Computed values

* m-zirconia, chlorine atom occupying an oxygen lattice site complexed with a tantalum atom occupying a zirconium lattice site, charge +1, spin 1/2, on the O site with 3 Zr at a mean 2.09 Å, about C1 symmetry, nucleus: Cl with 1 Ta at 2.37 Å, 2 Zr at 2.45 to 2.61 Å and 3 O at 2.63 to 2.71 Å, part of the defect, 2.37 Å from the atom with the most spin: r²SCAN on HSE06 geometries (remark: the isotropic part lacks core polarization; in a test radical the isotropic part was over 25% off the all-electron value) Fermi contact term for ³⁵Cl -3.46 MHz, b(³⁵Cl) (with A∥ = a + 2b) 1.18 MHz
* 4H-SiC [P63mc], Cl on C's site next to interstitial F, 4H polytype, charge -1, spin 1/2, on the hexagonal site of C, about C1 symmetry, nucleus: Cl with 3 Si at 2.03 to 2.53 Å and 1 F at 2.20 Å, part of the defect, 2.53 Å from the atom with the most spin: PBEsol on HSE06 geometries (remark: the isotropic part lacks core polarization; in a test radical the isotropic part was over 25% off the all-electron value) Fermi contact term for ³⁵Cl 15.2 MHz, b(³⁵Cl) (with A∥ = a + 2b) 2.21 MHz
* cubic yttrium oxide, chlorine atom occupying an oxygen lattice site, charge 0, spin 1/2, about C1 symmetry, nucleus: Cl with 4 Y at 2.53 to 2.75 Å and 1 O at 2.89 Å, part of the defect, 2.64 Å from the atom with the most spin: r²SCAN on HSE06 geometries (remark: the isotropic part lacks core polarization; in a test radical the isotropic part was over 25% off the all-electron value) Fermi contact term for ³⁵Cl 11.3 MHz, b(³⁵Cl) (with A∥ = a + 2b) 0.59 MHz